DFT results

1. Al8 Dy3 Tb1 (R3m): r2SCAN shear modulus 67 GPa, Young's modulus 160 GPa
2. Ge63 Ru1 (P-43m): r2SCAN shear modulus 54 GPa, Young's modulus 130 GPa
3. Ge1 In1 Na1 Se4 (P21/c): r2SCAN+rVV10 shear modulus 8 GPa, Young's modulus 21 GPa
4. Al1 Ca3 N3 (P21/c): r2SCAN+rVV10 shear modulus 54 GPa, Young's modulus 139 GPa